Formula & Case & Method & Remark & Result \\
\hline
amorphous InGaZnO4 of low density (5.53 g/cm³) & O atom (bonded to 3 In and 1 Zn; 3.37 Å from the defect) at an O vacancy (charge +2; the missing O was bonded to 1 In, 1 Ga and 1 Zn; nearest metals Zn at 2.4 Å, In at 2.5 Å, Ga at 2.7 Å, Zn at 3.0 Å and In at 3.2 Å) & DFT-r2SCAN & not checked against measurements; a learned potential made the glass; without the cell's charged background, about 0.2 eV higher per unit of positive charge; with the core hole its sign may differ & initial-state O 1s binding-energy shift (relative to its element's mean in the defect-free film) -0.52 eV; initial-state O 1s binding-energy shift (relative to the same atom without the defect) -0.25 eV \\
SiH$_3$-SiH$_3$/OH⁻ etch reaction (silicon cluster model, Si-Si bond breaking, aqueous) & extra explicit waters: 3, etchant: 1 M, mechanism: associative & PBE0-D3(BJ)/SMD//B3LYP-D4 & this method missed its lab check & Gibbs energy of the reactant complex relative to the separated reactants (25 °C) 28.5 kJ/mol; Gibbs energy of the first transition state relative to the separated reactants (Si-O forms, 25 °C) 53.5 kJ/mol; Gibbs energy of the first intermediate relative to the separated reactants (adduct, 25 °C) 39.3 kJ/mol; Gibbs energy of the second transition state relative to the separated reactants (Si-Si breaks, 25 °C) 43.9 kJ/mol; Gibbs energy of the second intermediate relative to the separated reactants (with the bond broken and a new group on the center, 25 °C) 31.0 kJ/mol; Gibbs energy of the third transition state relative to the separated reactants (H transfer, 25 °C) 30.8 kJ/mol \\
O vacancy in amorphous In–Ga–O with a cation ratio In:Ga of 1:5 & sample #4 (180 atoms), Fermi level at the CBM, relative to ½O$_2$ & HISS & a learned potential made the glass; not checked against measurements; corrected for the glass's own relaxation & formation energy at the most stable site (charge +2) 3.86 eV \\
non-crystalline In-Ga oxide of metal composition In:Ga = 1:1 & O atom (bonded to 3 In; 3.66 Å from the defect) at an O vacancy (charge +2; the missing O was bonded to 2 In and 1 Ga; nearest metals In at 2.1 Å, In at 2.4 Å, Ga at 2.6 Å, Ga at 3.6 Å and In at 3.7 Å) & DFT-r2SCAN & not checked against measurements; a learned potential made the glass; includes a lasting rearrangement of the glass; without the cell's charged background, about 0.2 eV higher per unit of positive charge; with the core hole its sign may differ & initial-state O 1s binding-energy shift (relative to its element's mean in the defect-free film) -0.18 eV; initial-state O 1s binding-energy shift (relative to the same atom without the defect) -0.21 eV \\